Calculated properties

With G0W0+BSE, we obtain for orthorhombic lanthanum tantalate (remark: doubtful) a binding energy E$_{b}$ of the lowest-energy direct exciton of 0.431 eV and a real part of the complex refractive index at 589 nm with excitonic effects of 2.215.
With HSE06+BSE, we obtain for orthorhombic Li$_{2}$MnBr$_{2}$Cl$_{2}$ (Pmm2) (2 + 2 superlattice) a binding energy E$_{b}$ of the lowest-energy direct exciton of 1.248 eV, an optical gap (lowest bright exciton) of 4.498 eV and a real part of the complex refractive index at 589 nm with excitonic effects of 1.855.
Calculations on hexagonal ScHBr$_{2}$ (P6$_{3}$/mmc) with HSE06+BSE yield a binding energy E$_{b}$ of the lowest-energy direct exciton of 0.518 eV, an optical gap (lowest bright exciton) of 3.208 eV and a real part of the complex refractive index at 589 nm with excitonic effects of 2.567.
With HSE06+BSE, we obtain for tetragonal Ba$_{2}$MoWO$_{8}$ (I$\bar{4}$) (1 + 1 superlattice) a binding energy E$_{b}$ of the lowest-energy direct exciton of 2.177 eV, an optical gap (lowest bright exciton) of 4.468 eV and a real part of the complex refractive index at 589 nm with excitonic effects of 1.949.